Computed values

compound	symmetry	case	functional	remark	result	expt.
CsHg	No. 221	-	optB88-vdW	-	formation enthalpy -0.3 eV atom⁻¹	-
MgCoCuZn	No. 47	-	r2SCAN meta-GGA	doubtful: a missing or small moment may come from starting with too little spin, or none	average volume per atom 13 Å³ per atom	-
CaIrPb2	No. 63	+2% biaxial strain in the (001) plane, other dimensions held	HSE06 hybrid DFT	-	mean density of states in a window of roughly ±0.2 eV centred on EF 0.411 states/eV per atom; energy relative to the unstrained structure 8.810 meV/atom; mean in-plane normal stress in the tension-positive convention 2.797 GPa	-
Ca4P2BrI	No. 166	-	DFT (PBEsol)	without LO-TO splitting	maximum zone-center phonon frequency (no LO-TO splitting) 309 1/cm	-
tin dibromide (SnBr2)	No. 62	-1.5% uniaxial strain along [001]	evGW@r2SCAN	-	theoretical band gap 3.8 eV	unstrained SnBr2 (Pnma): band gap = 3.4 eV
YBiCu2Te4	P2/m	-	N12	doubtful	me* 0.52 m₀	-
PtPdCo6Si4	No. 6	-	DFT (PBEsol)	-	formation enthalpy -0.5 eV atom⁻¹	-
HfZrZn4	Immm	-	vdW-DF3-opt1	-	mean density of states in a window of roughly ±0.2 eV centred on EF 0.704 states/eV per atom	-
MgSnS2	No. 123	-	DFT (PBEsol)	-	average volume per atom 21 Å³ per atom	-
IrSnTe4	No. 10	-	BEEF-vdW	-	mean density of states in a window of roughly ±0.2 eV centred on EF 0.429 states/eV per atom	-
Sc3Ga2N5	No. 119	-	SevenNet-l3i5 (machine-learned potential)	-	G_Hill 56.15 GPa; Young's modulus (Voigt–Reuss–Hill average) 150.4 GPa; C11 257.1 GPa; C12 74.98 GPa; C13 132.1 GPa; C33 214.3 GPa	-
C7H6As2	No. 4	on the lattice of C7H6P2	HSE06+D3	-	me* 2.03 m₀	-